DFT results

gas-phase protolysis Ru(acac)2(CO)2 + HCl → Ru(acac)Cl(CO)2 + Hacac, Hacac: acetylacetone (enol), acac: acetylacetonate
functional: ωB97X-D3(BJ)
298 K reaction entropy at 1 bar: 64.0 J/(mol K)
zero-point energy correction to the reaction enthalpy: 9.1 kJ mol⁻¹

bare WC(0001), ending in W, ordered monolayer of the phosphonic acid C6H7O3P (R-PO(OH)2 → RPO3H* + ½ H2, R = phenyl)
functional: rev-vdW-DF2
remark: not checked against measurements; a small difference, which magnifies errors
energy change per molecule added on taking the packing density from 3.42 to 3.90 per nm² (negative if energy is released): -4.5 eV
energy change per molecule added on taking the packing density from 3.90 to 4.55 per nm² (negative if energy is released): -4.8 eV

amorphous In2O3, reaction In-O + H2 → In-H + H-O of one molecule with one In-O bond, at one 2.24 Å bond picked as typical, with the attacked In bonded to 6 O, and the leaving O to 4 In at angles of 97°, 99° and 111° to the bond
functional: r2SCAN+rVV10
remark: a learned potential made the glass
theoretical band gap at Γ of the host cell before the molecule is added: 1.13 eV
theoretical E$_{g}$(Γ) of the cell in the reactant complex: 1.21 eV

α-cristobalite SiO2(101) with 4.9 F per nm², Al atom (bonded to O and 2 C, and to O of the surface) of intact adsorbed AlMe2(OiPr), coverage 0.61 per nm²
functional: r2SCAN+rVV10
d_Al-O: 1.87 Å
length of the shortest aluminum–carbon bond: 1.94 Å
largest bond length d(Al–C): 1.95 Å
Al–O(surf) bond length: 1.88 Å
height along the surface normal, measured from the adsorbate-free slab's topmost heavy atom: 0.6 Å

CaF$_{2}$ (Fm-3m), magnesium hopping between interstitial positions, path: the lowest for long-range travel, charge +2
functional: r²SCAN
remark: a rival form or path lies close; not checked against measurements
lowest principal value of the elastic dipole difference, saddle point minus orientation-averaged ground state (positive = expansive): 2.1 eV
second-largest eigenvalue of the migration dipole tensor P$_{sad}$ − ⟨P$_{gs}$⟩, ground state averaged over its orientations, positive sign for dilation: 9.6 eV
largest principal value of the saddle-point elastic dipole tensor relative to the orientationally averaged ground-state dipole tensor (positive for lattice expansion): 10.1 eV

an O vacancy with added F near the interface of Al2O3 on GaN(0001), 4.8 Å into the amorphous Al2O3 from interface 1, the Ga face, (0001), of GaN against Al2O3
functional: r²SCAN
remark: one site in one model; a lower state of another sort isn't counted; a lower structure may be missing; not checked against measurements
defect passivation energy with a reservoir of F$_{2}$ molecules and a mid-gap Fermi level in GaN (negative for an exothermic reaction): -5.96 eV
ΔE$_{r}$ of passivation by HF releasing 1/2 H$_{2}$ (ΔE$_{r}$ < 0 exothermic), E$_{F}$ = midgap of GaN: -3.14 eV

additional silver atom in the amorphous HfO$_{2}$ matrix, charge state -1, E$_{F}$ at midgap, averaged over the lowest-energy site of each cell
functional: r²SCAN
remark: not checked against measurements; a learned potential made the glass; an electronic state is unsure; the glass settled further in some cells
dissolution energy relative to bulk Ag: 3.23 eV
solution energy relative to a free Ag atom: 0.36 eV

ordered Hf$_{0.5}$Zr$_{0.5}$O$_{2}$ (Pc), substitutional tantalum impurity at the hafnium site ($\mathrm{Ta_{Hf}}$), polar orthorhombic phase, Hf and Zr in alternate (001) planes, charge -2, spin 1/2, about C1 symmetry, nucleus: O with 1 Hf at 2.06 Å, 2 Zr at 2.07 to 2.51 Å and 1 Ta at 2.10 Å, 2.1 Å from the atom with the most spin
functional: r2SCAN on HSE06 geometries
remark: this charge is never the stable one; in a test radical the isotropic part was over 25% off the all-electron value
¹⁷O Fermi contact term: -4.58 MHz
anisotropic part b of the ¹⁷O hyperfine interaction (A∥ = a$_{iso}$ + 2b): -4.35 MHz